compound & space group & case & method & result \\
\hline
tetragonal ZnSiSb2 & I-42d & Fe on the Zn site & r2SCAN+rVV10 with HSE06 band edges & unpaired electron number in the q = 0 state 4; unpaired electron number in the q = -1 state 3 \\
Np & Pnma & (010) surface, ending in Np over Np & DFT (r2SCAN) & work function Φ 3.6 eV \\
tetragonal InCoSc2 & P4/mmm & (100) slab, outermost layer half a plane of Sc, subsurface CoIn & DFT (r2SCAN) & half the trace of the surface stress tensor (tensile positive) 1.2 N/m \\
La0.5Bi0.5VO4 & I41/amd & random solid solution & hybrid DFT (HSE06) & computed SOC-corrected band gap 4.18 eV \\